Simulation summary

Crystal & Space group & System & Theory & Result \\
\hline
strontium disilicide & - & (11-20)-oriented slab, about 10 Å thick, with Ca for the outermost Sr & PBE & work function 3.95 eV \\
BaMg$_4$Si$_3$ (barium magnesium silicide) & P4/mmm & substitutional Ge on the Si site (9-fold site), 8.33% Ge & LDA & density of states within about 0.4 eV of the Fermi level 0.187 states/eV per atom \\
GaAlP$_2$ (gallium aluminum phosphide) & P3m1 & (11-20) surface, 7.7 Å film & PBEsol & ionization energy 5.71 eV \\
cadmium germanium nitride & P3m1 & - & PBEsol & lowest optical phonon at the zone centre (negative if imaginary) 81.03 cm⁻¹ \\
trigonal elemental selenium & P3$_2$21 & neutral H interstitial, 27-atom cell & PBEsol & largest shift of a host atom 0.321 Å \\
Hg$_2$ZnTe$_3$ (mercury zinc telluride) & Cm & substitutional Cd on the Zn site, 1 in 5 & PBE & substitution energy 0.00 eV \\
LiBSiO$_4$ & I-4 & substitutional Ni on the B site, 1 in 5 & PBEsol & net spin moment of the cell 3 μB; largest spin moment on one atom 1.748 μB \\
GaAlNAs (11-20) surface & R3m & 3.5 Å film & PBE & computed smallest direct gap 2.187 eV \\